compound & space group & functional & calculated band gap [eV] \\
\hline
Ca$_3$VCl$_8$ & R$\bar{3}$m & HSE & 4.35 \\
ZrSn$_2$Cl$_8$ & C2/m & HSE & 3.26 \\
C$_{16}$H$_{38}$N$_4$O$_4$ & P$\bar{1}$ & HSE & 7.14 \\
Ga$_2$AlCrSe$_6$ & C2/c & HSE & 1.44 \\